First-principles data

When SrYCoO4 (space group Cmcm, no. 63) (Amm2 order with 78% unlike pairs) is calculated with AM05, the magnetization M is 0.1 μB per atom.